DFT results

With rev-vdW-DF2 on r2SCAN+rVV10 geometries, we obtain for the reaction Al-O + NH3 → Al-NH2 + H-O of one molecule with one Al-O bond in Al2SiO5 in non-crystalline form (lowest value found among bonds of this type) (remark: the same calculation in r2SCAN+rVV10 missed its lab check on reaction energies; a learned potential made the glass; the search is unsure in glasses with a metal; the attacked bond doesn't fully break) an overall reaction energy from the free gas molecule and guest-free glass to the product (negative if downhill) of -1.05 eV.
With optB88-vdW//rev-vdW-DF2, we obtain for the HCHO* → HCO* + H* step on an Rh(111) slab with 2.5 Me-amd per nm² already adsorbed (1.57 nm² cell, Me-amd: N,N'-dimethylacetamidinate) (remark: not checked against measurements) a ΔE_rxn (species adsorbed separately) of -0.46 eV.
With RPBE//rev-vdW-DF2, we obtain for the reaction Ni(EtCp)2* → Ni(cyclo[C(CHCH3)CHCHCHCH])(EtCp)* + H* on Al-terminated Ni2Al3(10-11) (remark: this method puts whole depositions too far uphill) a ΔE_rxn (species adsorbed separately) of -1.81 eV.
Calculations on the reaction N(CH3)2* → CH3NCH2* + H* on Al/Cu-terminated η2-CuAl(001) (axes b < c < a) with rev-vdW-DF2 (remark: not checked against measurements) yield a ΔE_rxn (species adsorbed separately) of 0.13 eV.
Calculations on CH3CH2OH* dissociation to CH3CH2O* + H* on CH2CHCH2/Ru(0001) with 2.9 CH2CHCH2 species/nm² (in-plane cell area 1.02 nm²) with r2SCAN+rVV10//rev-vdW-DF2 (remark: not checked against measurements) yield a ΔE_rxn (species adsorbed separately) of -0.86 eV.
Calculations on the reaction Si-CH3 + H2S → Si-SH + CH4 of one molecule with one Si-CH3 bond in methylated silica glass (SiCOH) with equal numbers of methyl groups and Si atoms (simulation cell Si22C22O33H66) (lowest value found among bonds of this type) with PBE0-D3(BJ) on r2SCAN+rVV10 geometries (remark: the same calculation in r2SCAN+rVV10 missed its lab check on reaction energies; the glass is a bond-switching model) yield an overall reaction energy from the separated molecule and glass to the reacted glass and gaseous by-product (negative if exothermic) of -0.80 eV.
Calculations on the elementary step *SiBrCH3 → *SiCH3 + *Br on the Si/Ti-terminated (131) facet of TiSi2 (C54 structure, a < b < c) with RPBE//rev-vdW-DF2 (remark: not checked against measurements) yield a ΔE_rxn (species adsorbed separately) of -1.06 eV.
Calculations on the reaction ZrCp2Cl2* + Al(N(CH3)2)2* → ZrCp2Cl* + Al(N(CH3)2)2Cl* on Al-terminated D023-ZrAl3(110) with optB88-vdW//rev-vdW-DF2 (remark: this method puts whole depositions too far uphill) yield a ΔE_rxn (species adsorbed separately) of -0.64 eV.
With HSE06-D3(BJ)//r2SCAN+rVV10, we obtain for the reaction CH3* + H* → CH4(g) (recombinative desorption) at two top atoms that face each other across a trough (In-CH3 and P-H) on otherwise adsorbate-free InP(110) surface (A = 1.47 nm² per surface cell) (remark: not checked against measurements) a reaction energy to the separated products of -0.43 eV, a ΔE(ads. products), pre-desorption reaction energy of -0.68 eV and a desorption energy of the volatile product of 0.24 eV.
Calculations on the reaction O-H* + O-TiCl3* → (O)2TiCl2* + HCl (later ligand exchange; following O-H* + TiCl4 → O-TiCl3* + HCl; the grafted Ti is bonded to one O and two OH of the surface) on hydroxylated (0001) surface of α-Al2O3 with a bridging OH density of 15.3 nm⁻² (A = 1.37 nm² per surface cell) with rev-vdW-DF2//r2SCAN+rVV10 (remark: not checked against measurements) yield a reaction energy to the separated products at the best site found of 1.02 eV.
With optB88-vdW//rev-vdW-DF2, we obtain for the reaction CH2NH2* → CH2NH* + H* on Pt(111) (remark: not checked against measurements) a ΔE_rxn (species adsorbed separately) of 0.48 eV.
With rev-vdW-DF2, we obtain for the surface reaction HCHO(ad) → HCO(ad) + H(ad) on ethylbenzene-modified Mo(110) (1.7 molecules nm⁻²) (1.75 nm² cell, PhEt: ethylbenzene) (remark: not checked against measurements; the search may have missed a lower arrangement of the layer) a ΔE_rxn (species adsorbed separately) of -0.50 eV.
With r2SCAN+rVV10, we obtain for the etch step (*Ge)GeF3 + F2(g) → *GeF + GeF4(g) (F2 breaking the last Ge-Ge back bond; once the site has reacted with 2 HF) on (111)-oriented germanium in which every top surface atom carries one H atom (simulation cell of 1.25 nm²) (remark: not checked against measurements; may include the relief of strain in an etched pit) a reaction energy from separated reactants to separated products of -5.67 eV.
Calculations on the reaction Si-O + CH3OH → Si-OCH3 + H-O of one molecule with one Si-O bond in Si42C10O64 model of amorphous silicon oxycarbide containing 9 at.% carbon and no hydrogen (single typical site: bond length 1.67 Å, Si under attack with 3 O and 1 C neighbors, departing O with 2 Si neighbors and a bond angle of 131°) with r2SCAN on r2SCAN+rVV10 geometries (remark: the same calculation in r2SCAN+rVV10 missed its lab check on reaction energies; the glass is a bond-switching model) yield an overall reaction energy from the free gas molecule and guest-free glass to the product (negative if downhill) of 0.80 eV.
With r2SCAN+rVV10, we obtain for the ligand transfer F* + Ga(NMe2)3 → NMe2* + GaF(NMe2)2, which hands NMe2 to a top Zn atom (originally bonded to 4 F and 1 O) on fluorinated wurtzite ZnO(10-10) with 11.9 F/nm² (surface area of 1.34 nm² per cell) (remark: not checked against measurements; its electronic state is in doubt; the path was followed in a higher electronic state; the surface is metastable, as it has a lower form) a reaction energy with products still adsorbed, relative to the separated reactants of -1.58 eV and an energy to desorb the gaseous product of 0.86 eV.
With optB88-vdW//rev-vdW-DF2, we obtain for SiH2Cl2* → SiH2Cl* + Cl* on Ru/Si-terminated RuSi(110) (CsCl-type) with 14.4 Si per nm² already adsorbed (in-plane cell area 0.97 nm²) (remark: not checked against measurements; the surface itself rearranges) a ΔE_rxn (species adsorbed separately) of -0.60 eV.
Calculations on the surface reaction TaNI3(a) → TaNI2(a) + I(a) on the N termination of ε-TaN(10-11) with r2SCAN+rVV10//rev-vdW-DF2 (remark: this method puts whole depositions too far uphill) yield a ΔE_rxn (species adsorbed separately) of -0.67 eV.
Calculations on the reaction Al(EtCp)Cl* → AlCl* + (EtCp)* on Al/Ru-terminated RuAl(110) with RPBE//rev-vdW-DF2 (remark: this method puts whole depositions too far uphill; an adsorbate's ring lies on the surface, and has nearly left its metal) yield a ΔE_rxn (species adsorbed separately) of -0.47 eV.
With optB88-vdW//rev-vdW-DF2, we obtain for the reaction Ni(CH2CHCH2)2* + H* → Ni(CH2CHCH2)* + CH3CHCH2* on Ni-terminated δ-Ni2Si(100) (axes b < a < c) (remark: this method puts whole depositions too far uphill) a ΔE_rxn (species adsorbed separately) of -0.64 eV.
Calculations on the reaction I2* → 2 I* on Si-terminated MnP-type RhSi(011) (axes b < a < c) precovered with 8.8 Cl per nm² (in-plane cell area 1.58 nm²) with r2SCAN+rVV10//rev-vdW-DF2 (remark: not checked against measurements) yield a ΔE_rxn (species adsorbed separately) of -1.46 eV.
Calculations on the etch step (*Si)2SiBr2 + Br(g) → (*Si)SiBr3 + *Si• (Br• breaking the Si-Si back bond; once the site has reacted with 1 HBr) on Si(100)-(2×1) slab fully H-capped at the dimers, one H per dimer atom (surface area of 1.18 nm² per cell) with HSE06-D3(BJ)//r2SCAN+rVV10 with a ωB97M-V cluster correction (remark: not checked against measurements; the path was followed in a higher electronic state; without the halogen atom's spin-orbit coupling) yield an energy of reaction, separated reactants to product of -1.17 eV.
Calculations on the reaction O-H* + O-SnMe3* → (O)2SnMe2* + CH4 (later ligand exchange; following O-H* + SnMe4 → O-SnMe3* + CH4; the grafted Sn is bonded to one O of the surface) on amorphous SiO2 with 4.1 × 10¹⁴ OH groups/cm² (in-plane supercell area of 1.45 nm²) with r2SCAN+rVV10 (remark: not checked against measurements; may be largely strain; one patch of a glass that a learned potential made) yield a reaction energy to the separated products of -0.29 eV, a ΔE to the adsorbed products (before desorption) of -0.53 eV and an energy of desorption of the volatile reaction product of 0.23 eV.
Calculations on the reaction Hf(N(CH3)2)CpN* → Hf(N(CH3)2)(Cp)* + N* on Hf/N-terminated HfN(100) with rev-vdW-DF2 (remark: this method puts whole depositions too far uphill) yield a ΔE_rxn (species adsorbed separately) of 2.30 eV.
With RPBE//rev-vdW-DF2, we obtain for the reaction PH3* → PH2* + H* on Si-terminated hexagonal MoSi2(10-11) (remark: not checked against measurements; the surface itself rearranges) a ΔE_rxn (species adsorbed separately) of -0.79 eV.
Calculations on the reaction GeCl3* + H* → GeCl2* + HCl(g) (elimination from an adsorbed fragment; the group's Cl leaves with the other site's H) at neighbouring atoms of two dimers in one row (Ge-GeCl3 and Ge-H) on otherwise H-covered Si(001)-2×1 (2.36 nm² cell) with rev-vdW-DF2//r2SCAN+rVV10 (remark: not checked against measurements) yield a reaction energy to the separated products, at the best site found of 1.22 eV.
Calculations on AlHCl2* → AlCl2* + H*, Al/Cu-terminated θ-CuAl2(101) with optB88-vdW//rev-vdW-DF2 (remark: this method puts whole depositions too far uphill) yield a ΔE_rxn (species adsorbed separately) of -0.11 eV.
With HSE06-D3(BJ)//r2SCAN+rVV10, we obtain for the ligand transfer F* + CF3COOH → CF3COO* + HF, which hands CF3COO to a top Hf atom (originally bonded to 5 F and 3 O) on fluorinated (-111) facet of m-HfO2 carrying 18.3 F per square nanometre (surface area of 1.31 nm² per cell) (remark: not checked against measurements; the ligand ends on another atom; the starting site has a lower form; the surface is metastable, as it has a lower form) a reaction energy from the separated reactants to the separated products of -0.42 eV.
Calculations on the dissociation of adsorbed RhCl2 into adsorbed RhCl and Cl on AlCl-precovered Al/Rh-terminated RhAl(110) (5.9 AlCl/nm²) (in-plane cell area 1.01 nm²) with RPBE//rev-vdW-DF2 (remark: this method puts whole depositions too far uphill; the layer rearranges into a higher form than its reference, and a lower one may exist; an adsorbed state may be short-lived) yield a ΔE_rxn (species adsorbed separately) of -2.83 eV.
With rev-vdW-DF2, we obtain for the elementary step Al(CH3)3Cl* + NiCl* → Al(CH3)2Cl* + Ni(CH3)Cl* on Al-terminated NiAl(100) (remark: this method puts whole depositions too far uphill; a bond is so stretched that an adsorbate may be little more than its pieces) a ΔE_rxn (species adsorbed separately) of -0.64 eV.
Calculations on the bond scission of adsorbed CH3CHCH2 that gives CH2CHCH2* and H* on iridium (100) with optB88-vdW//rev-vdW-DF2 (remark: not checked against measurements) yield a ΔE_rxn (species adsorbed separately) of -0.48 eV.
With r2SCAN+rVV10//rev-vdW-DF2, we obtain for the reaction CH2C* → CHC* + H* on Al-terminated Al3Ti(110) precovered with 10.7 C per nm² (1.4 nm² cell) (remark: not checked against measurements; the surface itself rearranges; the layer rearranges into a lower form than its reference; the layer rearranges into a higher form than its reference, and a lower one may exist; the layer has a lower arrangement that the search missed; may include a further rebuilding of the surface) a ΔE_rxn (species adsorbed separately) of -0.32 eV.
Calculations on the reaction Si-C + CH3OH → Si-OCH3 + H-C of one molecule with one Si-C bond in carbon-bridged OSG (SiCOH) with bridging CH2:O = 1:3 (model Si32C16O48H32) (one representative site, d(Si–C) = 1.85 Å, attacked Si bound to 2 O + 2 C, leaving C to 2 H + 2 Si, ∠Si–C–X = 109°, 109°, 110°) with r2SCAN on r2SCAN+rVV10 geometries (remark: the same calculation in r2SCAN+rVV10 missed its lab check on reaction energies; the glass is a bond-switching model) yield an overall reaction energy from the free gas molecule and guest-free glass to the product (negative if downhill) of 0.45 eV.